First-principles data

Ba$_{3}$Ca$_{2}$As$_{4}$ (barium calcium arsenide) in C2/m by DFT-r2SCAN → heat of formation -1.32 eV/atom
Mg2HgPb in Fm-3m by DFT (LDA) → heat of formation -0.21 eV/atom
Cu$_{3}$SbTe$_{2}$S$_{2}$ in Cmm2 by WC (remark: doubtful: it relaxed to a cell whose proportions differ from the given one's by over 8%) → heat of formation -0.02 eV/atom
BaPdSb2 in Cmcm by optPBE-vdW → heat of formation -0.81 eV/atom